Simulation summary

Formula & Symmetry & System & Method & Remark & Classical thermal barrier for electron capture from the 1D configuration-coordinate model, starting charge state -2 [eV] & Electron capture barrier from Marcus theory (initial charge state -2) [eV] \\
\hline
monoclinic HfO2 & P21/c & W on Hf's site next to a vacancy of Hf, net spin 0 μB at charge -2 and 1 μB at charge -3 & DD-r²SCAN & such barriers missed their lab check, and real ones can be far lower & 0.54 & 0.41 \\